Crystal, Space group, Case, Theory, Result
W3Te, Pm-3n, on the lattice of Nb3Te, HSE, density of states within about 0.2 eV of the Fermi level 0.565 states/eV per atom
orthorhombic BaSi2, -, uniaxially strained by +1.5% along [001], r²SCAN, longest distance from Si to its first shell of neighbours 2.416 Å; mean transverse strain -0.428 %